Crystal; Space group; Method; Result
KAsSeO6; P312; r²SCAN shifted to the HSE06 gap; "onset of direct absorption at 1 per μm 5.19 eV; calculated onset above band gap 0.35 eV; onset of direct absorption at 10 per μm 5.59 eV; direct absorption at 589 nm 0.00 per μm; efficiency of an ideal solar cell 0.5 μm thick by direct absorption 0.0 %"
KSb4F13; I-4; r²SCAN; calculated band gap 5.29 eV
TbCo5P3; Pnma; r²SCAN; "largest spin moment within a sphere without 4f moments 1.42 μB; best other order less best altermagnet -1.0 meV per magnetic atom"
NaCa2RhO4; Cmmm; r²SCAN; calculated least direct gap 1.31 eV